{"formula": "Si: silicon with 2 O added, structure c92d69", "xc": "PBEsol", "energy change from the start [eV]": -0.40}